First-principles data

Si(100)-(2×1), with one NH2 and one H on each dimer, and every NH2 on the same side of the row, recoil ejection of Si(NH2) from the surface, kick along the outward normal to the group Si(NH2) as a whole, which has 3 Si-Si bonds to the surface and whose Si lies 2.25 Å below the highest atom, 1.18 nm² cell at 0 K, one trajectory after a recoil of 8.5 eV | r2SCAN molecular dynamics | kinetic energy of Si(NH2) along the surface normal at t = 107.12 fs 0.71 eV | kinetic energy of Si(NH2) along the surface normal at t = 137.97 fs 0.47 eV
pristine Mo(110), reaction Ru(tmm)(CO)3 → Ru(tmm)(CO)3* (between the inhibitors; Ru(tmm)(CO)3 = tricarbonyl(trimethylenemethane)ruthenium) at a full inhibitor layer of ethanol (bound by EtOH → C2H5O* + ½ H2; 5.9 per nm²), slab cell with a surface area of 1.54 nm² | r2SCAN+rVV10 (remark: not checked against measurements; the inhibitors move aside, over an unknown barrier) | reaction energy from the separated reactants to the adsorbed products -2.96 eV
the gas-phase reaction Si(NMe2)3(Me-amd) → Si(NMe2)2(Me-amd) + NMe2, Me-amd: N,N'-dimethylacetamidinato | ωB97M-V//PBE0-D3(BJ) (remark: not checked against measurements) | DH_298 (bond dissociation enthalpy) 362.4 kJ/mol | ΔG_r at 298 K and 1 bar 300 kJ/mol | ΔG_r at 500 K and 1 bar 257 kJ/mol | ΔG_r at 700 K and 1 bar 216 kJ/mol
indium gallium zinc oxide (space group R3m), indium-site platinum | HSE06 | nearest-neighbour distance d_NN of Pt (neighbour: O), charge +1 2.02 Å | Pt off-site displacement, q = +1 0.02 Å
Zr5RuSb3 (space group P63/mcm), structure optimized with r2SCAN | LAK + Boltzmann transport with a constant relaxation time (remark: the same calculation in r2SCAN missed its lab check on Hall coefficients for a constant mean free path; the mean Hall coefficient's sign depends on the scattering that is assumed) | low-field ordinary Hall constant at 295 K for a field applied along the a direction (positive if hole-like) 6.18 ×10⁻¹⁰ m³/C | initial slope dρ_H/dB of the ordinary Hall resistivity at 295 K for B ∥ c (negative if electron-like) -12.2 ×10⁻¹⁰ m³/C | ordinary Hall coefficient R_0 in the weak-field limit at 295 K, averaged over directions (negative for electron-like carriers) 0.046 ×10⁻¹⁰ m³/C
bare Ru(0001), reaction EtSH → SEt* + H* (by S-H scission; EtSH = ethanethiol), 1.01 nm² cell, gas at 10 Pa | transition-state theory on r2SCAN+rVV10 (remark: this method missed its lab check on sticking probabilities; with estimated vibrations) | Arrhenius parameter E_a for the rate constant from the adsorbed state at 250 °C 0.15 eV | log10(ν / s⁻¹) of the reaction out of the adsorbed state at 250 °C 12.5 | log10[k(250 °C)/s⁻¹] for the adsorbed precursor state reacting 11.1 | common logarithm of the rate coefficient for the reverse process (per second) at 250 °C -3.1 | log10 of the reactive uptake coefficient at 250 °C 0.0
low quartz (silica), hafnium-vacancy pair (Hf_Si–V_O), charge +1, spin 1/2, about C1 symmetry, nucleus: O with 2 Si at 1.59 to 1.65 Å, 1.59 Å from the atom with the most spin | HSE06 (remark: this charge is never the stable one) | p-projected spin magnetization within the atom's PAW sphere 0.058 electrons
heavily doped Si (Fd-3m) with Te substituting for 0.463% of the host atoms (2.3×10²⁰ cm⁻³), periodic neutral impurities, r2SCAN lattice of the undoped host, spin-orbit coupling neglected | r²SCAN (remark: not checked against measurements; its carriers are neither clearly free nor bound) | VBM shift upon doping, with host-core alignment -0.024 eV | unfolded spectral weight of the valence band maximum 99 % | percentage contribution of tellurium to the valence band maximum (VBM) 0.6 % | E_C(doped) − E_C(undoped) with the host cores aligned -0.072 eV | CBM spectral weight 89 % | Te contribution to the conduction band minimum 4.6 %